Calculated properties

ωB97M-V//ωB97X-D3(BJ) predicts that gaseous Hf(NMe2)3(O2CH) (name: tris(dimethylamido)(formato)hafnium) has a nitrogen 2p content of the orbital vacated by vertical electron removal of 68 %, a hydrogen 1s content of the orbital vacated by vertical electron removal of 17 %, a hafnium 5d content of the orbital vacated by vertical electron removal of 9 % and an rms radius of the orbital vacated by ionization without geometry relaxation of 1.6 angstrom.
ωB97M-V//ωB97X-D3(BJ) predicts that gaseous WO2(NEt2)2 (name: bis(diethylamido)dioxotungsten) has a nitrogen 2p content of the orbital vacated by vertical electron removal of 74 %, a carbon 2p content of the orbital vacated by vertical electron removal of 11 %, a hydrogen 1s content of the orbital vacated by vertical electron removal of 7 %, an oxygen 2p content of the orbital vacated by vertical electron removal of 4 % and an rms radius of the orbital vacated by ionization without geometry relaxation of 2.3 angstrom.